First-principles data

rev-vdW-DF2 predicts that the reaction of adsorbed cyclo[C(CHCH)CH(O)CHCHCHCH] with adsorbed O to adsorbed cyclo[C(CHC)CH(O)CHCHCHCH] and OH on Ru(10-15) has a stretched C-H bond length in the TS geometry (bond breaking) of 1.25 Å, a H-O bond length in the transition state (forming bond) of 1.40 Å, a rigid-slab imaginary frequency at the first-order saddle point, given as a positive number of 1060 cm⁻¹, a Q_ads^TS (Bader, net) of -1.93 e and a ZPVE correction to the forward barrier height of -0.05 eV.